First-principles data

Q: What does rev-vdW-DF2 give for HCHO adsorbed on Rh(111) precovered with 9.9 CO per nm² (1.01 nm² cell)?
A: The net Bader charge on the adsorbate is 0.10 e, the work function change on adsorption is -0.75 eV and the highest harmonic wavenumber of the adsorbate is 3021 cm-1.

Q: What does rev-vdW-DF2 give for MoO2Cl2 on B-precovered Mo(321) (16.2 B/nm²) (simulation cell of 1.11 nm² in the surface plane) (remark: it may split as it lands; the search may have missed a lower arrangement of the layer)?
A: The net Bader charge on the adsorbate is -1.30 e, the work function change on adsorption is 0.76 eV and the highest harmonic wavenumber of the adsorbate is 786 cm-1.

Q: What does rev-vdW-DF2 give for atomic I adsorbed on Ir(111) precovered with 7.8 Cl per nm² (1.03 nm² cell) (remark: the layer rearranges into a higher form than its reference, and a lower one may exist; the search may have missed a lower arrangement of the layer)?
A: The net Bader charge on the adsorbate is 0.17 e, the work function change on adsorption is -0.23 eV and the highest harmonic wavenumber of the adsorbate is 132 cm-1.